formula, space group, case, method, result
Mg6ZnGa, C2/m, "neutral C interstitial, 32-atom cell, from the pure elements", DFT-PBEsol, E_form 0.8 eV
Be2SnSiAs4, I-4, "Bi substituting for As, 12.5% Bi", GW (G0W0 from r2SCAN), theoretical largest spacing between adjacent energy levels near the Fermi level 0.912 eV; theoretical highest occupied to lowest unoccupied eigenvalue gap 0.912 eV
monoclinic Sr2AlGeAs, P2_1/m, -, HSEsol, theoretical Eg 0.6 eV
orthorhombic Nb3MoIr6Co6, Imm2, -, PET-OMat-S (machine-learned potential), volume 14 A^3/atom
rhombohedral Ag5Cu3, R-3m, -, PET-OMat-S (machine-learned potential), bulk modulus B 105 GPa
Rh4Pt5, -, "film with its surfaces parallel to the (110) planes, approx. thickness: 12 Å, orientation: {100} (parent cubic basis), substitution: Pd for outermost Pt", DFT-PBEsol, electron work function 5.2 eV
monoclinic ordered W0.5Mo0.5Ge0.25Si1.75, Cm, "neutral Mo vacancy, supercell of 36 atoms", DFT-PBEsol, DOS within ~0.4 eV of EF 0.138 states/eV per atom
(010) monoclinic ordered ZnS0.2Se0.4Te0.4 surface, Cm, film 8.2 angstroms in thickness, Stillinger-Weber (force field), surface formation energy 0.8 J/m2